DFT results

According to PBEsol, the (111) surface of fluorite-type CoSi2 (Fm-3m) (15.5 Å film) (remark: doubtful: it includes the strain energy of another functional's geometry) has a surface energy σ of 1.73 J/m2.
At the PBE level, Pb_Sc (next to 4 S and 2 Se) in a sheet of ordered Sc2S1.5Se1.5 (1 in 8) shows a calculated maximum gap around the Fermi energy of 0.777 eV and a calculated energy gap between occupied and unoccupied states of 0.000 eV.
At the PBEsol level, the (010) surface plane of digold trioxide (Au2O3) (Fdd2) (9.6 Å film) shows a VBM depth below vacuum of 6.55 eV.
According to PBE, Mg_i⁰ in wurtzite magnesium telluride (P63mc) (36-atom cell) has a largest atomic shift in the host crystal of 0.077 angstrom.